{"formula": "CrGe₂F₆", "sg": "P1̄", "case": "2D form, 2 layers thick", "xc": "BEEF-vdW", "ionization potential [eV]": 4.15}
{"formula": "UTi2O6", "sg": "C2/m", "case": "(110) surface, 3.4 Å film", "xc": "HSE06 hybrid DFT", "ionization potential [eV]": 5.42}
{"formula": "Ge₂PtS₂Te₂", "sg": "C2/m", "case": "2D form, 3 layers thick", "xc": "r2SCAN meta-GGA", "ionization potential [eV]": 5.74}
{"formula": "ordered Si₀.₅Sn₀.₅", "sg": "P4₃22", "case": "(110) face, d_slab = 8.5 Å, hydrogen termination", "xc": "r2SCAN meta-GGA", "ionization potential [eV]": 4.74}
{"formula": "CdK₂GeO₄", "sg": "I4̄", "case": "(100) face, 8.8 Å thick layer", "xc": "HSE06 hybrid DFT", "ionization potential [eV]": 6.39}
{"formula": "Cd₄MgSeTe₄", "sg": "Cm", "case": "(010) face, 9.1 Å thick layer", "xc": "TM", "ionization potential [eV]": 5.54}
{"formula": "GaInSeTe", "sg": "P3m1", "case": "2D form, 2 layers thick", "xc": "r²SCAN+D3(BJ)", "remark": "doubtful", "ionization potential [eV]": 5.53}
{"formula": "MoWS₂Se₂", "sg": "P2/m", "case": "2D form, 3 layers thick", "xc": "HISS+SOC", "remark": "doubtful", "ionization potential [eV]": 6.04}
{"formula": "ZrBrCl", "sg": "R3m", "case": "2D form, 2 layers thick", "xc": "HSE06+D3(BJ)", "remark": "doubtful", "ionization potential [eV]": 4.36}
{"formula": "Ag2HgGeSSe3", "sg": "Cm", "case": "(010) surface, 8.3 Å film", "xc": "HISS", "ionization potential [eV]": 6.78}
{"formula": "Mo₂Nb₂O₁₁", "sg": "R3̄m", "case": "2D form, 1 monolayer", "xc": "HSE12", "ionization potential [eV]": 10.15}
{"formula": "wurtzite boron phosphide", "case": "(101̄0) face, 11.0 Å thick layer", "xc": "DFT (PBEsol)", "ionization potential [eV]": 4.99}
{"formula": "InSrP", "sg": "Pnma", "case": "(100) face, 3.7 Å thick layer", "xc": "DFT (PBEsol)", "ionization potential [eV]": 3.65}
{"formula": "Ga₃In₃SeTe₅", "sg": "Cm", "case": "2D form, 2 layers thick", "xc": "rVV10", "remark": "doubtful", "ionization potential [eV]": 5.07}
{"formula": "YCuO3", "sg": "Pbcm", "case": "(010) surface, 6.1 Å film", "xc": "DFT (PBEsol)", "ionization potential [eV]": 5.44}
{"formula": "CuLuO₃", "sg": "Pnma", "case": "(100) face, 12.2 Å thick layer", "xc": "HSE06 hybrid DFT", "ionization potential [eV]": 6.96}
{"formula": "GaBaLiP₂", "sg": "C2/m", "case": "(100) face, 10.8 Å thick layer", "xc": "r2SCAN meta-GGA", "ionization potential [eV]": 3.31}
{"formula": "Al₃InPAs₃", "sg": "P3m1", "case": "(112̄0) face, 8.1 Å thick layer", "xc": "r2SCAN meta-GGA", "ionization potential [eV]": 5.64}
{"formula": "ScInN2", "sg": "P3m1", "case": "(11-20) surface, 8.9 Å film", "xc": "HISS", "ionization potential [eV]": 5.35}
{"formula": "AgBS2", "case": "(100) film, about 13 Å thick (on the ordered crystal's own axes), with Se for the outermost S", "xc": "DFT (PBEsol)", "ionization potential [eV]": 5.54}
{"formula": "AgScTe₂O₈", "sg": "Cmmm", "case": "(010) face, 10.7 Å thick layer", "xc": "HSE06 hybrid DFT", "ionization potential [eV]": 6.65}
{"formula": "Bi₂S₃ (bismuth sulfide)", "sg": "R3̄c", "case": "(0001) face, 6.2 Å thick layer", "xc": "r²SCAN+D4", "ionization potential [eV]": 5.07}
{"formula": "Cu₂ScYO₄", "sg": "P3̄m1", "case": "(112̄0) face, 8.4 Å thick layer", "xc": "r²SCAN+rVV10", "ionization potential [eV]": 3.99}
{"formula": "ordered In₀.₈Ga₀.₂N", "sg": "Imm2", "case": "(100) face, 6.9 Å thick layer", "xc": "SOGGA", "ionization potential [eV]": 5.17}